## hydroxylated monoclinic HfO2(-111), with 2.3 terminal OH and 2.3 bridging OH per nm², Hf atom (in C13H17HfO; bonded to O and 10 C, and to O of the surface) of the adsorbed product of the step O-H* + Hf(MeCp)2Me(OMe) → O-Hf(MeCp)2(OMe)* + CH4, coverage 0.76 per nm²
r2SCAN on r2SCAN+rVV10 geometries results
remark: the product may have lower forms
Bader charge of Hf (ground state): 2.32 e
Bader charge of Hf (with the core hole, counting its charge): 2.27 e
adsorbate's gain of Bader electrons with the core hole (which overstates the charge transfer): 0.27